First-principles data

| compound | symmetry | case | measured | method | remark | result |
|---|---|---|---|---|---|---|
| FrNdMgPo3 | Cmcm | - | - | r2SCAN+rVV10 | - | ρ 6.78 g/cm³ |
| Th2BeSi | R3m | nonmagnetic calculation | - | r2SCAN meta-GGA | - | ρ 8.69 g/cm³; atomisation energy per atom 5.46 eV/atom; N(EF) 0.859 per eV per atom |
| Mg2FeCoGe2 | P-4m2 | double counting: fixed, bands: r2scan, kelvin: 600 | - | r2SCAN+DMFT at 600 K with a fixed double counting, paramagnetic | - | DMFT bandgap Eg in the PM phase 0.0 eV; maximum persistent local magnetic moment along one axis in the paramagnetic state (DMFT) 0.69 Bohr magnetons; maximum root-mean-square z component of the instantaneous local moment in DMFT 1.91 Bohr magnetons |
| LaNiPdCu | Pmma | - | - | r2SCAN+rVV10 | - | mean atomic volume 17.2 A^3/atom |
| Zr7C2 | P-3m1 | - | - | r2SCAN meta-GGA | - | mean atomic volume 19.5 A^3/atom |
| Ni2TeS2 | P3 | - | - | r2SCAN+rVV10 | - | mean atomic volume 17.3 A^3/atom |
| Fe2CoNi2Pt | P4/mmm | (001) surface | - | r2SCAN meta-GGA | - | E_surf 2.29 J/m2 |
| Zr5N6 | Cmcm | - | - | r2SCAN meta-GGA | - | enthalpy of formation -1.85 eV/atom |
| PtSiSb2 | C2/c | - | - | r2SCAN+rVV10 | - | mean atomic volume 22.0 A^3/atom |
| LiB2C5N | Imm2 | - | - | diffusion Monte Carlo on cohesion (with LDA's fixed nodes, against r2SCAN) | - | DMC correction to E_coh -0.02 eV/atom |
| AlHf2O3 | P21/c | - | - | r2SCAN meta-GGA | - | ρ 8.71 g/cm³; decomposition energy (negative if stable) 201 meV per atom; atomisation energy per atom 6.92 eV/atom; N(EF) 0.22 per eV per atom |
| MgMn7 | Im-3m | transition: Curie | - | r2SCAN disordered spins | - | Curie temperature TC in the mean-field approximation from the spin-disordered state 982 K |
| Ni2TaSi | Pnma | - | - | r2SCAN meta-GGA | - | mean atomic volume 12.6 A^3/atom |
| Ca4ScAsS4 | I4/mmm | (110) surface | - | r2SCAN meta-GGA | - | E_surf 0.54 J/m2 |
| CrB-type manganese monoboride | - | (111) surface | - | r2SCAN meta-GGA | - | E_surf 2.39 J/m2 |
| Sc4Pt4BiSb3 | P-43m | (111) surface | - | r2SCAN meta-GGA | may be polar | E_surf 1.45 J/m2 |
| Ca3MoO6 | R-3 | - | - | r2SCAN meta-GGA | - | mean atomic volume 13.8 A^3/atom |
| Bi2MoO6 | Cmce | - | Bi2MoO6 (aurivillius, Pca21): band gap = 2.7 eV | HSE06 hybrid DFT | - | computed E_gap 0.98 eV |
| NaMoO2 | C2/m | - | - | HSE06 hybrid DFT | - | computed E_gap 1.77 eV |
| CuTiO2 | C2/m | - | - | r2SCAN+U | - | energy by which FM order is favored over the best competing order -12 meV per magnetic atom |
| GdIn3O6 | C2 | - | - | r2SCAN meta-GGA | the magnetic order is undecided | maximum local magnetic moment 6.83 Bohr magnetons; net magnetization 0.15 T; energy by which FM order is favored over the best competing order -3 meV per magnetic atom |
| LaRh2Al4Si | Immm | - | - | a learned potential, on a structure that the potential relaxed and DFT didn't | - | volume of the MLFF-optimized structure without DFT optimization 17.72 A^3/atom; MLFF formation energy E_form of the MLFF-optimised structure without DFT re-optimisation -0.777 eV/atom; ΔE_MLIP vs. competing phases (MLIP-relaxed, not DFT-relaxed) 102 meV per atom |
| Mn3RuIr2Si3 | Amm2 | - | - | r2SCAN meta-GGA | - | shear modulus G 90 GPa; elastic modulus (E) 233 GPa |
| ScZr3N5 | P21/m | - | - | r2SCAN meta-GGA | - | ρ 5.44 g/cm³; decomposition energy (negative if stable) 49 meV per atom; atomisation energy per atom 6.85 eV/atom |